Compound, Space group, System, Functional, Remark, Result
ordered Hf0.5Zr0.5O2, Cmmm, Pt_Zr, DFT-r2SCAN, this charge state isn't settled, "shortest Pt–O separation, defect charge -2 2.07 Å; displacement of Pt from the lattice site in charge state -2 0.00 Å"
ferroelectric LiTaO3, -, Pt_i, DFT-r2SCAN, the guest may have taken a host atom's site, "shortest Pt–O separation, defect charge +6 1.91 Å; shortest Pt–O separation, defect charge +5 1.94 Å; shortest Pt–O separation, defect charge +4 2.02 Å; shortest Pt–O separation, defect charge +2 2.04 Å"
Dy2O3, Ia-3, "Pt on Dy's site, on the 24d site with 6 O neighbours at a mean 2.28 Å", DD-RSH-CAM, -, "shortest Pt–O separation, defect charge +3 1.89 Å; displacement of Pt from the lattice site in charge state +3 0.06 Å; shortest Pt–O separation, defect charge +2 1.96 Å; displacement of Pt from the lattice site in charge state +2 0.02 Å; shortest Pt–O separation, defect charge +1 2.04 Å; displacement of Pt from the lattice site in charge state +1 0.08 Å"